r2SCAN+rVV10 gives CuInZrTe2Se (Cmcm) a mean Bader charge (Cu) of 0.21 e, a mean Bader charge (In) of 0.66 e, a mean Bader charge (Zr) of 1.81 e, a mean Bader charge (Te) of -0.84 e and a mean Bader charge (Se) of -1.01 e.
r²SCAN gives CsSnPO4 (Pnma) a mean Bader charge (Cs) of 0.90 e, a mean Bader charge (Sn) of 1.43 e, a mean Bader charge (P) of 3.84 e and a mean Bader charge (O) of -1.54 e.